Calculated properties

MgZnHfO4 in P4122 by r2SCAN+rVV10 -> compression modulus 160 GPa
InZr2N3 in P-3m1 by r2SCAN meta-GGA -> theoretical density 6.50 g/cm³, cohesive energy Ec 5.96 eV per atom
hafnium pyrovanadate (HfV2O7) in P63/mmc, (10-10) facet by r2SCAN meta-GGA -> E_ads (H2O, metal/metalloid ion site) -1.67 eV, E_ads (NH3, metal/metalloid ion site) -1.73 eV, relative energy of adsorption ΔEad(H2O) − ΔEad(NH3) at a surface metal or metalloid ion 0.06 eV
YAgTe2 in P3m1, element: Ag, temperature: 600, vacancies: 0 by PET-MAD corrected by r2SCAN+rVV10, by classical dynamics -> log₁₀ D*_Ag (600 K, perfect crystal, value or upper limit) -5.27 log₁₀ of cm²/s, log₁₀ of the MD-simulated 600 K Ag ionic conductivity σ (defect-free lattice, DFT-corrected machine-learning potential, may be an upper limit) -0.77 S/cm, Ea for Ag diffusion (perfect lattice, DFT-corrected MLIP-MD) 0.21 eV
ZnBeTe2 in R3m by HSEsol -> computed Eg 2.45 eV
Hf5Tl2B8 in R-3m by r2SCAN meta-GGA -> theoretical density 12.18 g/cm³, formation energy with respect to competing phases 35 meV/atom, cohesive energy Ec 6.52 eV per atom, electronic density of states at the Fermi level N(EF) 0.28 per eV per atom
Zr2N2Te in P-3m1 by r2SCAN meta-GGA -> theoretical density 6.69 g/cm³, formation energy with respect to competing phases 5 meV/atom, cohesive energy Ec 6.29 eV per atom, electronic density of states at the Fermi level N(EF) 0.11 per eV per atom
LaAuAl3 in I4mm by r2SCAN meta-GGA -> compression modulus 92 GPa
La3CdP3Te in R3m by r2SCAN meta-GGA -> shear modulus 26 GPa, E 70 GPa
PbO in P213 by r2SCAN meta-GGA -> theoretical density 9.39 g/cm³, formation energy with respect to competing phases 60 meV/atom, cohesive energy Ec 4.02 eV per atom; vs measured: PbO (litharge, P4/nmm): density = 9.14 g/cm³; PbO (phase not stated): cohesive energy = 662 kJ/mol, or 3.43 eV per atom (heats of formation)
Ca3EuSe2S2 in I4/mmm by r2SCAN+rVV10 -> compression modulus 57 GPa
GdSc15O24 in P1 by r2SCAN meta-GGA -> shear modulus 78 GPa, E 203 GPa
CsDySeS in P63mc by G0W0 with the Bethe-Salpeter equation (from r2SCAN) (remark: estimated for the indirect exciton, with the direct one at 3.94 eV; 4f levels left out) -> computed optical bandgap at the G0W0/BSE level 3.24 eV
MgCdBe2S4 in C2221 by r2SCAN meta-GGA -> formation energy per atom -1.15 eV per atom
KBa7Bi3Te3 in R3, neutral Te vacancy by r2SCAN+rVV10 -> net moment change per monovacancy (ΔM_vac) 0.00 μ_B
α-Ta5Si3 in I4/mcm, neutral Ta vacancy by r2SCAN with the RPA's correction -> V_Ta formation energy (RPA-corrected) 2.46 eV
InTi7NbSi15O48 in P1 by r2SCANh -> cell volume per atom 11.8 A^3/atom
Ti2SiN in P63/mmc by r2SCAN meta-GGA -> compression modulus 193 GPa
K2ZnSb(SH)S3 in P-1 by r2SCAN meta-GGA -> magnetic moment 0.00 μB/atom
Sr4GeSi3O8(OH)8 in P2, carriers: electrons by HSE06 with spin-orbit coupling where it matters, over all directions -> me* 0.48 m_e
InSn4Sb in R-3m, (0001) facet by RPBE -> ΔE_CO* (RPBE) -0.01 eV, ΔE_COOH* (RPBE) 0.16 eV, E_ads(CO) − E_ads(COOH) (RPBE) -0.17 eV
Ni7Ga2O10 in P-1 by HSE06 hybrid DFT -> maximum on-site magnetic moment 1.69 μ_B, spontaneous magnetization 0.13 T, energy change from FM to the most stable non-FM ordering -68 meV per magnetic atom
K2Tl2V2O7 in P-3m1 by r2SCAN meta-GGA -> magnetic moment 0.00 μB/atom
Y4RhSe3 in I4/mmm by r2SCAN meta-GGA -> compression modulus 67 GPa